Computed values

| Crystal | Symmetry | Case | Theory | Remark | Result |
|---|---|---|---|---|---|
| Ru₃Al₂Si | Cmmm, No. 65 | - | RPA@r2SCAN | - | formation energy -0.67 eV/atom |
| rubidium hydrosulfide | Cmcm, No. 63 | (001) biaxial strain, ε = +1% | DFT-r2SCAN | - | calculated band gap 3.58 eV |
| Nb₄W | I4/m, No. 87 | +1.5% (001) biaxial strain, out-of-plane dimension fixed | MACE-MPA-0 (machine-learned potential) | - | lowest optical phonon at the zone centre (negative if imaginary) 125.5 cm⁻¹ |
| ZrSe2I2 | C2/m | - | r2SCAN+D3(BJ) | without LO-TO splitting | highest zone-center phonon frequency 321 cm-1 |